Computed values

1. Ga2SeS, neutral Va_S defect in a sheet, simulation box of 32 atoms: HSE06 hybrid DFT calculated width of the largest electronic gap close to EF 1.615 eV, calculated energy separation between the highest filled and lowest empty states 1.615 eV
2. CsRbO6Cl2 (No. 160), Se_Cl defect (site 2 of 2), 1-in-6 replacement: DFT (PBE) calculated width of the largest electronic gap close to EF 4.163 eV, calculated energy separation between the highest filled and lowest empty states 0.753 eV
3. rutile SnO2, neutral F_i defect, simulation box of 24 atoms: DFT (PBEsol) calculated width of the largest electronic gap close to EF 0.502 eV, calculated energy separation between the highest filled and lowest empty states 0.502 eV; vs experiment: SnO2 (P42/mnm): band gap = 3.7 eV (n-type)
4. InGa2N3 (No. 186), neutral Va_N defect (next to 1 Ga and 3 In), simulation box of 36 atoms: DFT (PBE) calculated width of the largest electronic gap close to EF 0.748 eV, calculated energy separation between the highest filled and lowest empty states 0.000 eV
5. HfZr3O8 (P1), neutral Hf-on-Zr antisite (site 3 of 3), 36-atom cell: DFT (PBE) calculated width of the largest electronic gap close to EF 3.723 eV, calculated energy separation between the highest filled and lowest empty states 3.723 eV
6. Al4Se3S (No. 156), Ge_Al defect (site 3 of 4), 1-in-16 replacement: HSEsol calculated width of the largest electronic gap close to EF 1.314 eV, calculated energy separation between the highest filled and lowest empty states 0.000 eV
7. 21R-SiC (No. 160), Al_Si defect (site 6 of 7), 4.76% Al substitution: revTPSS calculated width of the largest electronic gap close to EF 1.411 eV, calculated energy separation between the highest filled and lowest empty states 0.000 eV; vs experiment: undoped SiC (21R, R3m): band gap = 2.86 eV (4.2 K, indirect, exciton gap (exciton binding energy not added))
8. Li2TaNbO6 (No. 146), Pb_Li defect (site 1 of 2), 1-in-8 replacement: DFT (PBE) calculated width of the largest electronic gap close to EF 2.163 eV, calculated energy separation between the highest filled and lowest empty states 0.000 eV
9. WMoSSe3 (No. 156), neutral Se_W defect, simulation box of 24 atoms: rev-vdW-DF2 calculated width of the largest electronic gap close to EF 0.413 eV, calculated energy separation between the highest filled and lowest empty states 0.019 eV
10. In2TeSe (P1), neutral Te vacancy (site 1 of 4), 32-atom cell: optB88-vdW calculated width of the largest electronic gap close to EF 0.618 eV, calculated energy separation between the highest filled and lowest empty states 0.618 eV
11. Na2H6SeSO10 (P1): r2SCAN meta-GGA calculated width of the largest electronic gap close to EF 4.804 eV, calculated energy separation between the highest filled and lowest empty states 4.804 eV
12. CdSnMoO6 (No. 149), neutral H_i defect, simulation box of 27 atoms: HSE06@PBE calculated width of the largest electronic gap close to EF 3.143 eV, calculated energy separation between the highest filled and lowest empty states 0.635 eV, net spin magnetization integrated over the cell 0.984 μB, largest atomic spin magnetic moment 0.303 μB